LDA gives GaAl3Ti2Lu (space group Fmm2, #42) (remark: doubtful: it includes the strain energy of another functional's geometry) an energy of mixing ΔE_mix (reference states: LuTi2Ga4 and LuTi2Al4, both in space group I4/mmm) of -4.314 meV/atom.